Simulation summary

Within r2SCAN, K4Pb3O8 (R-3m) is found to have an electron eff. mass (ab plane) of 0.36 m_e and an electron effective mass along c of 0.58 m_e.
rhombohedral AsF6Rb2Tl (R3) was studied in r2SCAN, where its electron eff. mass (ab plane) equals 0.86 m_e and its electron effective mass along c equals 0.98 m_e.
orthorhombic MoO8P2 (P21212) was studied in r2SCAN+rVV10, where its me* along a equals 4.3 m_e and its electron effective mass along [010] equals 4.4 m_e.
Within r2SCAN+rVV10, CsNd2CuSe4 (Cmcm) is found to have a me* along a of 0.28 m_e, an electron effective mass along [010] of 0.94 m_e and an electron effective mass along c of 1.7 m_e.
Within r2SCAN+U, triclinic BrCl6K2U (P1) is found to have an effective electron mass along a direction 2° from [010] of 4.7 m_e and an effective electron mass at 5° to the [10−1] direction of 34 m_e.
Within r2SCAN, rhombohedral F6RaSe (R-3m) is found to have an electron eff. mass (ab plane) of 2.6 m_e and an electron effective mass along c of 1.4 m_e.
Within r2SCAN+rVV10, monoclinic C15H17NO5S2 (P21) is found to have an electron effective mass along [010] of 4.3 m_e.
monoclinic C12H12Cl6Cu2Zr (P21/m) was studied in r2SCAN+rVV10, where its me* along a equals 1.7 m_e.
Within r2SCAN+U, triclinic MgO4V2 (P1) is found to have an effective electron mass along a direction 2° from [010] of 3.5 m_e and an electron effective mass m* along a direction tilted 2° from the reciprocal axis a* of 20 m_e.
BeGa2Te4 (I-4) was studied in r2SCAN+rVV10, where its electron eff. mass (ab plane) equals 0.32 m_e and its electron effective mass along c equals 1.1 m_e.
Cs2CuSb (Cmcm) was studied in r2SCAN+rVV10, where its electron effective mass along [010] equals 0.37 m_e, its me* along a equals 0.58 m_e and its electron effective mass along c equals 0.73 m_e.
Within r2SCAN+U, Sr3ZnCoO6 (C2/c) is found to have an electron effective mass along [010] of 8.9 m_e and an effective electron mass along a* of 12 m_e.
Within r2SCAN+U, triclinic Cu3Fe4O24V6 (P1) is found to have an effective electron mass along a direction 16° from [010] of 28 m_e.
Within r2SCAN, monoclinic BaCdO12P4 (P21/c) is found to have a me* at 6° from the ab-plane normal of 0.55 m_e, an electron effective mass along [010] of 0.56 m_e and an electron effective mass at 6° from the a axis of 0.61 m_e.
Within r2SCAN+rVV10, monoclinic Cs3Pr2ScSe6 (C2/m) is found to have a me* at 6° from the ab-plane normal of 0.69 m_e and a me* perpendicular to that axis of 0.50 m_e.
monoclinic C11H16Cl2N2OPd (C2) was studied in r2SCAN+rVV10, where its me* (3° from [001]) equals 2.6 m_e, its electron effective mass along [010] equals 4.9 m_e and its electron effective mass m* along a direction tilted 3° from the reciprocal axis a* equals 37 m_e.
Within r2SCAN, rhombohedral GeN3Sr3 (R-3) is found to have an electron eff. mass (ab plane) of 0.79 m_e and an electron effective mass along c of 1.7 m_e.
Within r2SCAN+rVV10, SrPuO2I (P21/m) is found to have an electron effective mass along [010] of 39 m_e.
Within r2SCAN+rVV10, monoclinic C8H4B2S6 (P21/c) is found to have an electron effective mass along [010] of 2.9 m_e, an effective electron mass at 21° to the [101] direction of 6.4 m_e and an effective electron mass at 23° to the [10−1] direction of 10 m_e.
C4H12Co2N2O8P2 (P-1) was studied in r2SCAN+U+rVV10, where its me* (12° from [001]) equals 18 m_e and its electron effective mass at 15° from the a axis equals 21 m_e.
Within r2SCAN+rVV10, hexagonal KSbZn (P63/mmc) is found to have an electron eff. mass (ab plane) of 0.069 m_e and an electron effective mass along c of 1.2 m_e.
Within r2SCAN+U, monoclinic Cu8Fe2O21P4 (C2) is found to have an electron effective mass along [010] of 6.2 m_e and an electron effective mass along c of 9.9 m_e.
Within r2SCAN+rVV10, monoclinic C9H12BNO4 (P21) is found to have an electron effective mass along [010] of 2.4 m_e, an electron effective mass at 11° from the a axis of 5.1 m_e and a me* at 11° from the ab-plane normal of 17 m_e.
BaCdP (C2/m) was studied in r2SCAN+rVV10, where its electron effective mass along [010] equals 0.23 m_e, its effective electron mass at 2° to the [10−1] direction equals 0.32 m_e and its effective electron mass at 26° to the [101] direction equals 1.3 m_e.
Within r2SCAN+rVV10, triclinic C13H16N4O7 (P-1) is found to have a me* along a of 8.8 m_e.
Within r2SCAN+rVV10, Cs4Re6(CN)4S9 (P-1) is found to have an effective electron mass at 6° to the [110] direction of 4.6 m_e, an effective electron mass at 20° to the [1−10] direction of 7.6 m_e and a me* at 19° from the ab-plane normal of 26 m_e.
Within r2SCAN+U, BaMnF4 (I4/mcm) is found to have an electron eff. mass (ab plane) of 0.64 m_e and an electron effective mass along c of 0.69 m_e.
monoclinic Ba2EuO6Ru (C2/m) was studied in r2SCAN, where its electron effective mass along [010] equals 3.9 m_e, its me* (7° from [001]) equals 4.3 m_e and its electron effective mass m* along a direction tilted 7° from the reciprocal axis a* equals 7.5 m_e.
tetragonal FLaO was studied in r2SCAN, where its electron eff. mass (ab plane) equals 2.5 m_e and its electron effective mass along c equals 8.3 m_e.
K2ZrCl4F2 (C2/m) was studied in r2SCAN+rVV10, where its electron effective mass along [010] equals 1.3 m_e and its electron effective mass along c equals 2.2 m_e.
orthorhombic AuCdCsTe2 (Cmme) was studied in r2SCAN+rVV10, where its me* along a equals 0.42 m_e, its electron effective mass along [010] equals 0.44 m_e and its electron effective mass along c equals 0.80 m_e.
monoclinic C2H10GaN (C2/c) was studied in r2SCAN+rVV10, where its me* (14° from [001]) equals 0.61 m_e, its electron effective mass along [010] equals 1.6 m_e and its electron effective mass m* along a direction tilted 14° from the reciprocal axis a* equals 1.6 m_e.